First-principles data

Formula & Space group & Case & Method & Remark & Formation energy [eV per atom] \\
\hline
Sb4GaAs5 & I-4 & - & PET-OMat-S (machine-learned potential) & - & 0.1 \\
1T-Lu$_2$CCl$_2$ & - & - & r2SCAN+D3(BJ) & - & -1.9 \\
PtIn$_4$ & Im$\bar{3}$m, cubic & - & HSE06 & - & -0.2 \\
IrTeF & P3m1, trigonal & - & LDA & doubtful: it relaxed to a cell whose proportions differ from the given one's by over 8% & -0.7 \\
In$_6$GaN$_2$Sb$_5$ & R3m, rhombohedral & - & r2SCAN & - & 0.1 \\
Nb3CrAl2C2 & P3m1 & - & PBEsol & - & -0.5 \\
CrCu$_4$ & I4/m, tetragonal & - & SevenNet-l3i5 (machine-learned potential) & - & 0.2 \\
Mg2Hg4SSe5 & P3m1 & - & PET-MAD-S 1.6+D3(BJ) (machine-learned potential) & - & -0.7 \\
Sr$_2$TeCl$_2$ & R$\bar{3}$m, rhombohedral & - & SCAN+rVV10 & - & -2.4 \\
KLiTlAs & R3m, rhombohedral & - & RPA@r2SCAN & - & -0.5 \\
CoPtMn$_2$ & I$\bar{4}$m2, tetragonal & - & PET-OMat-S (machine-learned potential) & - & -0.1 \\
Na$_2$TiF$_6$ (sodium fluorotitanate) & P$\bar{3}$1m, trigonal & - & PBEsol & - & -3.2 \\
Zr$_3$TiO$_8$ & P$\bar{4}$3m, cubic & - & r2SCAN-L & - & -3.5 \\
MgCdGe$_2$As$_4$ & C2, monoclinic & C2 order & r2SCAN+D3(BJ) & doubtful: it includes the strain energy of another functional's geometry & -0.2 \\
Sr$_2$Zn$_3$Ga$_4$Pb & P$\bar{4}$m2, tetragonal & - & AM05 & doubtful: it includes the strain energy of another functional's geometry & -0.3 \\
Zr$_2$Sc$_4$FeAs$_2$ & Amm2, orthorhombic & - & SevenNet-0 (machine-learned potential) & doubtful: it relaxed to a cell whose proportions differ from the given one's by over 8% & -0.8 \\
Zn2Al3GaTe8 & C2 & - & LDA & doubtful: it includes the strain energy of another functional's geometry & -0.4 \\
FeCo$_4$Sn & C2/m, monoclinic & - & r2SCAN & doubtful: it includes the strain energy of another functional's geometry & 0.1 \\
Ba$_4$P$_2$S & Fd$\bar{3}$m, cubic & - & HSE06 & - & -1.4 \\
InAlTe2 & Cm & - & TM & doubtful: it includes the strain energy of another functional's geometry & -0.3 \\
Zr$_3$Bi$_2$Sb & Cmcm, orthorhombic & - & r2SCAN+SOC & doubtful: it includes the strain energy of another functional's geometry & -0.6 \\
Hf$_4$B$_2$GeZn & P$\bar{6}$m2, hexagonal & - & PBEsol+SOC & - & -0.4 \\
Co$_4$PtCu & P$\bar{6}$, hexagonal & - & vdW-DF2 & doubtful: it includes the strain energy of another functional's geometry & 0.1 \\
ZrCrP & Pnma, orthorhombic & - & PBEsol & - & -1.0 \\